N-terminated ε-TaN(10-11) surface with one N atom 0.8 Å below it replaced by Ta, Ta relaxes off the site | rev-vdW-DF2 (remark: this method missed its lab check on pure metals) | substitutional energy of Ta in place of N (Ta from bulk Ta, N to NH3 gas − 3/2 H2): 3.13 eV